When an In atom (bonded to 6 O; 3.83 Å from the defect) at interstitial H (charge -1; as a hydroxyl; nearest metals Zn at 2.4 Å, Ga at 2.4 Å, Ga at 2.8 Å, Ga at 3.4 Å and Ga at 3.6 Å) in a-InGaZnO₄ obtained at a quenching rate of 270 K ps⁻¹ is calculated with HSE06 on r²SCAN geometries (remark: such values missed their lab check, which had only other elements; a learned potential made the glass; metals trap two of the electrons, and in HSE06 such forms are almost never as stable as charge +1; includes a lasting rearrangement of the glass), the C_Q (e²qQ/h) of ¹¹⁵In is -119 MHz.

When an In atom (with a share of the trapped electrons; neighbours O at 2.10, 2.18, 2.21 and 2.22 Å; nearest metal Ga at 2.91 Å; 4.66 Å from the defect) at interstitial H (charge -1; as a hydroxyl; nearest metals Ga at 2.4 Å, Zn at 2.5 Å, Ga at 2.8 Å, Ga at 2.9 Å and In at 3.0 Å) in a-InGaZnO (In:Ga:Zn = 4:2:3) is calculated with DFT-r2SCAN (remark: such values missed their lab check, which had only other elements; a learned potential made the glass; it may ionize in a larger cell; metals trap two of the electrons, and in HSE06 such forms are almost never as stable as charge +1; includes a lasting rearrangement of the glass; the sign means little, as η is near 1), the C_Q (e²qQ/h) of ¹¹⁵In is 290 MHz and the quadrupolar asymmetry parameter ηQ is 0.97.

When an In atom (bonded to 6 O at 2.13 to 2.30 Å) in a-InGaZnO (In:Ga:Zn = 10:1:1) (pristine, quenched model 3) is calculated with r²SCAN with semicore states (remark: such values missed their lab check, which had only other elements; a learned potential made the glass), the C_Q (e²qQ/h) of ¹¹⁵In is 191 MHz.

When an In atom (bonded to 6 O; 3.72 Å from the defect) at interstitial H (charge -1; as H on metal; nearest metals Zn at 1.6 Å, In at 1.9 Å, In at 2.9 Å, Zn at 3.1 Å and In at 3.5 Å) in a-In-Zn-O (cation ratio In:Zn = 5:1) is calculated with HSE06 on r²SCAN geometries (remark: such values missed their lab check, which had only other elements; a learned potential made the glass; usually not the lowest form at this charge), the C_Q (e²qQ/h) of ¹¹⁵In is 265 MHz.